DFT results

half-Heusler TiIrSb (F-43m)
functional: r2SCAN meta-GGA
remark: without LO-TO splitting
highest Γ-point phonon frequency: 231 cm-1

SnAl$_{7}$Ba$_{2}$ (P$\bar{4}$m2, No. 115)
functional: GGA-PBEsol
N(E) within ~0.2 eV of E$_{F}$: 0.264 states/eV per atom
Hill shear modulus: 37.15 GPa
E$_{VRH}$: 90.49 GPa
elastic stiffness coefficient c$_{11}$: 84.08 GPa
elastic stiffness coefficient c$_{12}$: 35.38 GPa
elastic stiffness coefficient c$_{13}$: 34.22 GPa

W$_{5}$Ti$_{3}$ (C2, No. 5)
functional: GGA-PBEsol
lowest ω$_{opt}$(Γ) (< 0 if imaginary): 130.7 cm-1
electron-phonon coupling strength λ: 0.461
electronic MFP λ$_{e}$ (T = 300 K): 5.044 nm

CsLiS (P-6m2)
functional: GGA-PBEsol
ε$_{s}$: 9.2

Sn$_{2}$Ru$_{2}$LaY (P4mm, No. 99), on the lattice of CaLaRu2Sn2
functional: r2SCAN meta-GGA
bulk resistivity at room temperature: 60.0 uOhm cm

Zn$_{3}$Sr (R$\bar{3}$m, No. 166)
functional: BEEF-vdW
atomic volume: 23.8 Å^3/atom

Ga$_{3}$IrLa (I4mm, No. 107)
functional: SevenNet-0 (machine-learned potential)
atomic volume: 20.5 Å^3/atom

GaAl$_{8}$ (I4/mmm, No. 139)
functional: PET-MAD-S 1.6 (machine-learned potential)
bulk modulus B: 78 GPa

FeNbAs (F$\bar{4}$3m, No. 216)
functional: PET-OMat-S+D3(BJ) (machine-learned potential)
remark: without LO-TO splitting
highest Γ-point phonon frequency: 307 cm-1

Mn$_{3}$LiS$_{4}$F$_{2}$ (P$\bar{3}$m1, No. 164), +2% uniaxial strain along [11-20], other dimensions held
functional: HSE06 hybrid DFT
N(E) within ~0.2 eV of E$_{F}$: 0.136 states/eV per atom
near-E$_{F}$ spin polarization: 100 %
largest on-site spin moment: 4.278 μ_B

ScZrW4 (F-43m)
functional: r2SCAN meta-GGA
remark: without LO-TO splitting
highest Γ-point phonon frequency: 251 cm-1

CaPbSSe (R3m)
functional: GGA-PBEsol
bulk modulus B: 56 GPa